Calculated properties

DFT-PBE run on fluorite-type cobalt disilicide, nickel at the cobalt position (Ni(Co)), 1 in 8 finished: density of states within about 0.4 eV of the Fermi level = 0.297 states/eV per atom
WC run on molybdenum (Im-3m), substitutional tungsten impurity (W(Mo)), 1 in 32 finished: density of states within about 0.4 eV of the Fermi level = 0.668 states/eV per atom
DFT-PBE run on ordered CuS0.5Se0.5 (P3m1), antimony at the selenium position (Sb(Se)) (site 2 of 3), 16.7% Sb finished: density of states within about 0.4 eV of the Fermi level = 0.331 states/eV per atom
DFT-r2SCAN run on WC-type NbN (P-6m2), Zr substituting for Nb, 1 in 18 finished: density of states within about 0.4 eV of the Fermi level = 0.218 states/eV per atom
DFT-PBE run on Zr3Mo3Bi2 (R32), neutral carbon interstitial (C(i)), 32-atom cell finished: density of states within about 0.4 eV of the Fermi level = 0.675 states/eV per atom
DFT-PBE run on θ-tantalum(III) nitride (P-6m2) finished: density of states within about 0.4 eV of the Fermi level = 0.056 states/eV per atom
PBE+D3(BJ) run on Hf2ZrSe5Te (P3m1), Bi substituting for Te, 1 in 4 finished: density of states within about 0.4 eV of the Fermi level = 0.220 states/eV per atom
DFT (LDA) run on ordered Ta0.75Nb0.25Se2 (P-6m2) finished: density of states within about 0.4 eV of the Fermi level = 0.553 states/eV per atom
DFT-PBE run on Pt2CoNiGa3Al3 (Pm) finished: density of states within about 0.4 eV of the Fermi level = 0.344 states/eV per atom, energy of mixing from Pt2Ni2Ga3Al3 and Pt2Co2Ga3Al3 in the Pm structure = -4.807 meV/atom
MS2 run on TaIrSi (Pnma) finished: density of states within about 0.4 eV of the Fermi level = 0.305 states/eV per atom
DFT-PBE run on ordered Hf0.6Zr0.4N (R-3m) finished: density of states within about 0.4 eV of the Fermi level = 0.300 states/eV per atom
PBE+D3(BJ) run on Nb4FeSe8 (C2/m) finished: density of states within about 0.4 eV of the Fermi level = 0.505 states/eV per atom
DFT-PBE run on ordered K0.75Na0.25 (Fm-3m) finished: density of states within about 0.4 eV of the Fermi level = 0.598 states/eV per atom, shear modulus (Hill average) = 2.91 GPa, Young's modulus (Hill average) = 7.71 GPa, energy of mixing from K and Na in the Im-3m structure = -2.194 meV/atom, Poisson's ratio (Hill average) = 0.322
DFT (LDA) run on HfTiW2O8 (P1) finished: density of states within about 0.4 eV of the Fermi level = 0.456 states/eV per atom
DFT (LDA) run on ScZr2CN2 (P3m1) finished: density of states within about 0.4 eV of the Fermi level = 0.198 states/eV per atom
DFT-PBEsol run on HfNbCrN3 (P3m1) (remark: doubtful) finished: density of states within about 0.4 eV of the Fermi level = 0.309 states/eV per atom
DFT (LDA) run on InGa2SbAs2 (P3m1) finished: density of states within about 0.4 eV of the Fermi level = 0.049 states/eV per atom
DFT (LDA) run on SbTaS2Se2 (P-6m2), I substituting for S, 12.5% I finished: density of states within about 0.4 eV of the Fermi level = 0.553 states/eV per atom
r²SCAN+D4 run on Ag3Ga (Pm-3m) (remark: doubtful) finished: density of states within about 0.4 eV of the Fermi level = 0.340 states/eV per atom
DFT-PBEsol run on LiAg2Ga (Fm-3m), Hg substituting for Ga, 1 in 8 finished: density of states within about 0.4 eV of the Fermi level = 0.269 states/eV per atom
DFT-PBEsol run on ordered Ta0.4Nb0.6N (P-6m2), neutral niobium on the tantalum site (Nb(Ta)), 40-atom cell finished: density of states within about 0.4 eV of the Fermi level = 0.105 states/eV per atom
DFT-PBEsol run on ordered EuSe0.5S0.5 (P4/mmm) (remark: doubtful) finished: density of states within about 0.4 eV of the Fermi level = 0.919 states/eV per atom, spin polarisation near the Fermi level = 81.01 %
revTPSS run on ScGaSb2 (R-3m) finished: density of states within about 0.4 eV of the Fermi level = 0.614 states/eV per atom
DFT-PBEsol run on AuSn2 (Fm-3m), neutral gold vacancy defect (Vac(Au)), 24-atom cell finished: density of states within about 0.4 eV of the Fermi level = 0.485 states/eV per atom